Computed values

formula, symmetry, method, remark, result
YScPtGa, Amm2, r2SCAN, -, field gradient Vzz (Pt) 29.3 ×10²¹ V/m²; field gradient's asymmetry (Pt) 0.37
Ca₂RhIrGe₂, #72, r2SCAN, -, field gradient Vzz (Rh) -1.00 ×10²¹ V/m²; field gradient's asymmetry (Rh) 0.46
W₃MoSe₄S₄, #156, r²SCAN with spin–orbit coupling, "The undoped crystal's own electrons and holes change the coefficient by 10 μV/K or more up to 10¹⁹ per cm³ at 900 K, and the second set's often at heavier doping and lower temperature too. Those values hang on the gap, and on giving electrons and holes the same relaxation time. r2SCAN usually makes a gap too narrow. HSE06 gives these bands a gap of 0.95 eV", "undoped conductivity over relaxation time (c, 600 K) 0.00013 ×10¹⁸ per Ω m s; undoped conductivity over relaxation time (c, 900 K) 0.0053 ×10¹⁸ per Ω m s"
MgP₄, #14, HSE06 with spin–orbit coupling, -, undoped Seebeck coefficient with scattering by density of states (600 K) -43 μV/K